- LaRu$_{4}$P$_{12}$ [Im$\bar{3}$]: r²SCAN enthalpy of formation -0.8 eV per atom
- Cs$_{3}$SrBiZrTe$_{3}$ [P2$_{1}$]: HSE06 computed direct gap E$_{g}$^dir 2.07 eV
- Rb$_{4}$PbTiO$_{6}$ [Amm2]: r2SCAN+U total magnetic moment per atom 0.0 μB per atom
- BaCeAs2 [Fd-3m]: r²SCAN enthalpy of formation -1.5 eV per atom
- TiTa2S6 [P-31m]: r2SCAN+rVV10 enthalpy of formation -1.3 eV per atom
- Tl3NbS4 [I-43m]: r2SCAN+rVV10 compression modulus 28 GPa
- YPtSbO$_{6}$ [P312], temperature: 300: Boltzmann equation in PET-MAD, on a structure that the potential relaxed and DFT didn't relative coherence contribution to the lattice thermal conductivity at room temperature (BTE, machine-learned potential) 1.11 %, relative weight of the four-phonon channel in the scattering of phonons that carry heat, from MLIP-based Boltzmann transport at room temperature 3.1 %, phonon mean-free-path at a normalised accumulated thermal conductivity of 0.5 at room temperature (Peierls–Boltzmann equation, ML interatomic potential) 52.5 nm, lattice thermal conductivity along the a axis at room temperature from the Boltzmann transport equation with a machine learning interatomic potential 14.31 W m⁻¹ K⁻¹, lattice thermal conductivity κ$_{b}$ at room temperature from BTE calculations with an ML potential 14.31 W m⁻¹ K⁻¹, lattice thermal conductivity κ$_{L}$ in the c direction at room temperature from the phonon BTE with a machine learning interatomic potential 8.78 W m⁻¹ K⁻¹
- Ta$_{2}$MoCo$_{20}$B$_{6}$ [Fm$\bar{3}$m]: r²SCAN volume 10 A^3/atom